* Ta₃VCrN₅ in R3m, No. 160: PET-OMat-S (machine-learned potential) isotropic shear modulus μ (Hill approximation) 84.57 GPa, aggregate Young's modulus Y (VRH) 229.1 GPa, second-order elastic constant C11 382.8 GPa, second-order elastic constant C12 211.9 GPa, second-order elastic constant C13 211.1 GPa, second-order elastic constant C33 337.3 GPa
* Mg2CdZn2Te5 in I-4m2: PET-MAD-S 1.6 (machine-learned potential) isotropic shear modulus μ (Hill approximation) 16.99 GPa, aggregate Young's modulus Y (VRH) 44.64 GPa, second-order elastic constant C11 67.28 GPa, second-order elastic constant C12 18.89 GPa, second-order elastic constant C13 32.74 GPa, second-order elastic constant C33 56.60 GPa